DFT results

compound  symmetry  case  method  remark  result
delafossite CuAlO2  R-3m  +1% uniaxial strain along [1-100]  HSE06  -  average transverse strain -0.180 %
rhombohedral Al6Si5  R-3c, rhombohedral  +1% uniaxial strain along [0001]  LDA  -  atomic volume 19 Å^3/atom
MgBeSnPbAs4  P1  -  PBEsol  -  ΔH_f -0.1 eV per atom
trigonal Mg2HgBeTe4  P3m1, trigonal  -  SevenNet-0 (machine-learned potential)  -  Hill shear modulus 13.02 GPa; polycrystalline Young's modulus (Hill) 35.32 GPa; stiffness matrix element C11 57.90 GPa; stiffness matrix element C12 33.31 GPa; stiffness matrix element C13 28.78 GPa; stiffness matrix element C33 74.06 GPa
Pb4SrTe5  R-3m  -0.8% biaxial strain in the (0001) plane  PBEsol  -  electron effective mass 0.15 m_e
orthorhombic CsMgZn3As3  Pmm2, orthorhombic  -  PET-MAD-S 1.6 (machine-learned potential)  -  minimum optical phonon frequency ω_min at the Γ point (imaginary modes negative) 47.00 cm-1
tetragonal Ga9SnBi2  P4/mmm, tetragonal  -  PET-OMat-S (machine-learned potential)  doubtful: it relaxed to a cell whose proportions differ from the given one's by over 8%; without LO-TO splitting  highest Γ-point phonon frequency 113 cm-1
tetragonal CaCu2Sn2  I4/mmm, tetragonal  -  revTPSS  doubtful: it includes the strain energy of another functional's geometry  relative total energy (C2/m phase taken as zero) 58.40 meV atom⁻¹
MgGeN2  R-3m  +0.5% uniaxial strain along [1-100]  r²SCAN  -  atomic volume 9 Å^3/atom
tetragonal Zr6Co4AgAu  I4/mmm, tetragonal  +1% uniaxial strain along [001]  r²SCAN  doubtful  longest Zr–neighbour distance in the first coordination sphere 3.170 Å
HfSnSe4  P-3m1  +2% biaxial strain in the (0001) plane  PBE0  -  calculated band gap 1.8 eV
V4W  R-3m  at 3 GPa  PET-OMat-S (machine-learned potential)  -  atomic volume 14 Å^3/atom
hexagonal Ti4GaSiC2  P-6m2, hexagonal  -  PET-OMat-S (machine-learned potential)  -  atomic volume 13 Å^3/atom
triclinic C16H14IN3S2  P1, triclinic  -  r²SCAN+rVV10  -  ΔH_f 0.0 eV per atom
ZrNi7  P-6m2  -  MACE-MPA-0 (machine-learned potential)  -  Hill shear modulus 59.16 GPa; polycrystalline Young's modulus (Hill) 159.8 GPa; stiffness matrix element C11 257.7 GPa; stiffness matrix element C12 155.6 GPa; stiffness matrix element C13 119.4 GPa; stiffness matrix element C33 300.9 GPa
trigonal ordered Mg0.5Zn0.5MoAs2  P-3m1, trigonal  -  TASK  -  calculated band gap 0.0 eV